We ran vdW-DF3-opt2 on a 2D slab of trigonal Hf1 Nb1 S6 Zr1 (#149) (1 ML) and found that its WF is 5.62 eV.

When Cl substituting for Se (next to 2 Ir and 1 Ni) in IrNiSe4 (C2/m) (1 in 24) is calculated with r2SCAN+D3(BJ), the lattice parameter a is 11.82 Å, the b is 3.628 Å, the lattice constant c is 6.245 Å, the avg. dopant–NN distance (3 neighbors) is 2.482 Å and the relative change in mean atomic volume is 0.445 %.

When a cobalt atom occupying a ruthenium lattice site in cubic Al1 Mn1 Ni1 Ru1 (#216) (substitution level 1/8) is calculated with rVV10, the near-Fermi-level density of states (DOS, window half-width ≈ 0.4 eV) is 0.660 states/eV per atom, the spin polarization P close to the Fermi level is 48.53 %, the total spin moment ms of the cell is 32.78 μB and the maximum local spin moment is 3.171 μB.

We ran DFT (PBEsol) on the (010) surface of W2CoNi (C2/m) (6.9 Å film) (remark: doubtful) and found that its WF is 4.24 eV.

We ran DFT (PBEsol) on tetragonal Al4 As4 Ga1 Sb1 (#119) and found that its second-order elastic constant C13 is 50.19 GPa, its second-order elastic constant C33 is 100.1 GPa, its second-order elastic constant C44 is 46.97 GPa, its polycrystalline Poisson's ratio ν (Hill average) is 0.267, its empirical Vickers hardness estimate is 5.595 GPa and its polycrystalline P-wave velocity is 5.311 km/s.

We ran DFT-LDA on monoclinic As2 Cs1 In2 O1 Rb1 (#8) (remark: doubtful: it includes the strain energy of another functional's geometry) and found that its formation energy is -0.82 eV atom⁻¹.

When tetragonal Al8 Ru1(001) (#139) (7.8 Å slab) is calculated with DFT (PBEsol), the surface energy is 1.30 J m⁻².

When a neutral Co vacancy (site 3 of 4) in Ta3WCo8 (P3m1) (36-atom cell, from the pure elements) is calculated with r2SCAN meta-GGA (remark: doubtful), the E_f is -0.51 eV.